Computed values

crystal  space group  case  measured  method  result
NaBiTi2O6  R3  -  Na0.5Bi0.5TiO3 (alloy, rhombohedral perovskite, R3c): density = 6.01 g/cm³ (ceramic, X-ray density, powder XRD Rietveld)  DFT (PBE)  lattice constant a 5.512 Å; lattice constant c 13.84 Å; density 5.795 g/cm³; mean distance to the nearest neighbour 1.976 Å; shortest distance from Bi to another atom 2.321 Å
Sn3Ge3N8  P-6, no. 174  -  -  DFT (PBEsol)  lattice constant a 8.412 Å; lattice constant c 3.243 Å; density 5.733 g/cm³; mean distance to the nearest neighbour 1.897 Å; shortest distance from Ge to its first shell of neighbours 1.837 Å; longest distance from Ge to its first shell of neighbours 1.892 Å
WHfO4  P21, no. 4  under biaxial strain of +3% in the (001) plane  -  DFT (PBE)  lattice constant a 5.231 Å; lattice constant b 5.193 Å; lattice constant c 5.182 Å; density 10.31 g/cm³; mean distance to the nearest neighbour 2.079 Å; shortest distance from Hf to its first shell of neighbours 2.085 Å
FeMnTi2  P4/mmm, no. 123  under biaxial strain of +2.25% in the (001) plane  -  DFT (PBE)  lattice constant a 3.034 Å; lattice constant c 5.874 Å; density 6.342 g/cm³; mean distance to the nearest neighbour 2.599 Å; shortest distance from Fe to its first shell of neighbours 2.600 Å; longest distance from Fe to its first shell of neighbours 2.600 Å